{"formula": "PbMnCl₂I₂", "sg": "#10", "xc": "PBE+D3(BJ)", "mh* (harmonic average over directions) [m₀]": 1.059, "arithmetic mean of the Voigt and Reuss shear moduli [GPa]": 9.07, "Young's modulus E in the Hill approximation [GPa]": 23.27, "highest spin magnetic moment among all atomic sites [μB]": 4.425, "Poisson's ratio (Voigt–Reuss–Hill average)": 0.282}
{"formula": "Cd₃HgSeS₃", "sg": "#6", "xc": "PBE+D3", "mh* (harmonic average over directions) [m₀]": 0.181}
{"formula": "rhombohedral LaAlO3", "sg": "R-3c", "xc": "BLYP", "remark": "doubtful", "mh* (harmonic average over directions) [m₀]": 1.699}
{"formula": "1T-HfSe2", "sg": "P-3m1", "case": "sheet, 2 layers", "xc": "GLLB-SC", "mh* (harmonic average over directions) [m₀]": 0.214}
{"formula": "Bi₃SbTe₆", "sg": "#8", "case": "isolated sheet, 2 ML", "xc": "rVV10", "mh* (harmonic average over directions) [m₀]": 0.242}
{"formula": "In₂TeSe", "sg": "#160", "case": "isolated sheet, 2 ML", "xc": "PBE+D3(BJ)", "mh* (harmonic average over directions) [m₀]": 1.633}
{"formula": "KNaTa2O6", "sg": "R3", "xc": "DFT (PBE)", "mh* (harmonic average over directions) [m₀]": 4.098, "E_mix (ref. NaTaO₃ and KTaO₃, both R3̄) [meV/atom]": 13.68}
{"formula": "In₃GaSe₄", "sg": "#6", "case": "isolated sheet, 2 ML", "xc": "r²SCAN+D4", "mh* (harmonic average over directions) [m₀]": 2.400}
{"formula": "Ga₆P₅N", "sg": "#157", "xc": "r2SCAN meta-GGA", "mh* (harmonic average over directions) [m₀]": 0.293, "arithmetic mean of the Voigt and Reuss shear moduli [GPa]": 62.46, "Young's modulus E in the Hill approximation [GPa]": 154.7, "highest zone-center phonon frequency of the computed cell [cm-1]": 552.4, "E_mix (ref. GaN and GaP, both P63mc) [meV/atom]": 73.31, "Poisson's ratio (Voigt–Reuss–Hill average)": 0.238}
{"formula": "Sn₂Ge₂SSe₃", "sg": "#6", "case": "isolated sheet, 1 ML", "xc": "DFT (PBE)", "mh* (harmonic average over directions) [m₀]": 0.241}
{"formula": "K₂B₂ZrO₆", "sg": "#166", "xc": "DFT (PBE)", "remark": "doubtful", "mh* (harmonic average over directions) [m₀]": 1.757}
{"formula": "V₂MnCoSb₂", "sg": "#160", "xc": "r2SCAN meta-GGA", "mh* (harmonic average over directions) [m₀]": 0.725}
{"formula": "HfZr₃O₈", "sg": "#1", "xc": "r²SCAN+D3(BJ)-ATM", "mh* (harmonic average over directions) [m₀]": 1.925, "E_mix (ref. ZrO₂ and HfO₂, both Pca21) [meV/atom]": 0.097}
{"formula": "NaLi₅CdCl₈", "sg": "#71", "xc": "PBE+D3(BJ)", "remark": "doubtful", "mh* (harmonic average over directions) [m₀]": 1.797}
{"formula": "La4Hf3O12", "sg": "R-3", "xc": "DFT (PBEsol)", "mh* (harmonic average over directions) [m₀]": 1.091}
{"formula": "Al₁₂Sb₃PAs₈", "sg": "#8", "xc": "r2SCAN meta-GGA", "mh* (harmonic average over directions) [m₀]": 0.253}
{"formula": "AgBiOCl₂", "sg": "#63", "xc": "DFT-LDA", "remark": "doubtful: differences from other cells or methods may come from unequal k-meshes, smearings or other settings", "mh* (harmonic average over directions) [m₀]": 1.404}
{"formula": "KLaTi₂O₆", "sg": "#121", "xc": "DFT (PBEsol)", "remark": "doubtful", "mh* (harmonic average over directions) [m₀]": 1.159}
{"formula": "Mg₂Cd₂TeSe₃", "sg": "#5", "xc": "DFT (PBEsol)", "mh* (harmonic average over directions) [m₀]": 0.315, "E_mix (ref. MgCdTe₂ and MgCdSe₂, both I4̄2d) [meV/atom]": 7.804}
{"formula": "HfGeZrTiO8", "sg": "Pm", "xc": "r2SCAN meta-GGA", "mh* (harmonic average over directions) [m₀]": 1.828}
{"formula": "AlCl₃ (aluminum chloride)", "sg": "#12", "xc": "r²SCAN+D4", "mh* (harmonic average over directions) [m₀]": 1.574}
{"formula": "Cu₃TaSeS₃", "sg": "#160", "xc": "DFT-LDA", "mh* (harmonic average over directions) [m₀]": 0.736}
{"formula": "B₃PN₂", "sg": "#36", "xc": "GFN1-xTB (tight binding)", "mh* (harmonic average over directions) [m₀]": 0.910, "arithmetic mean of the Voigt and Reuss shear moduli [GPa]": 239.3, "Young's modulus E in the Hill approximation [GPa]": 556.9, "highest zone-center phonon frequency of the computed cell [cm-1]": 970.9, "E_mix (ref. BN and BP, both P63mc) [meV/atom]": 327.8, "Poisson's ratio (Voigt–Reuss–Hill average)": 0.163}
{"formula": "K₄AgAuSb₂", "sg": "#12", "xc": "DFT (PBEsol)", "mh* (harmonic average over directions) [m₀]": 1.219, "arithmetic mean of the Voigt and Reuss shear moduli [GPa]": 9.51, "Young's modulus E in the Hill approximation [GPa]": 24.55}
{"formula": "Na₆Mn₂C₂AsPO₁₄", "sg": "#6", "xc": "DFT (PBE)", "mh* (harmonic average over directions) [m₀]": 3.005, "highest spin magnetic moment among all atomic sites [μB]": 4.851}
{"formula": "Zn4Cd4S4Se3Te", "sg": "Pm", "xc": "DFT (PBE)", "mh* (harmonic average over directions) [m₀]": 0.238, "E_mix (ref. Cd₈S₄Se₃Te and Zn₈S₄Se₃Te, both Pm) [meV/atom]": 16.16}
{"formula": "r-boron nitride", "sg": "#160", "xc": "vdW-DF2", "mh* (harmonic average over directions) [m₀]": 1.004}
{"formula": "Li₄Zn₃CdAs₄", "sg": "#215", "xc": "DFT (PBE)", "mh* (harmonic average over directions) [m₀]": 0.080, "arithmetic mean of the Voigt and Reuss shear moduli [GPa]": 36.85, "Young's modulus E in the Hill approximation [GPa]": 89.68, "highest zone-center phonon frequency of the computed cell [cm-1]": 353.1, "E_mix (ref. LiCdAs and LiZnAs, both F4̄3m) [meV/atom]": 6.389, "Poisson's ratio (Voigt–Reuss–Hill average)": 0.217}
{"formula": "CdI2-type magnesium iodide", "case": "isolated sheet, 1 ML", "xc": "LDA (VWN)", "mh* (harmonic average over directions) [m₀]": 0.578}
{"formula": "CuAu-ordered InGaP₂", "xc": "WC", "mh* (harmonic average over directions) [m₀]": 0.155}
{"formula": "ZrSSe", "sg": "#156", "case": "isolated sheet, 1 ML", "xc": "GLLB-SC", "mh* (harmonic average over directions) [m₀]": 0.256}
{"formula": "KH₂P", "sg": "#11", "xc": "DFT (PBEsol)", "mh* (harmonic average over directions) [m₀]": 0.686}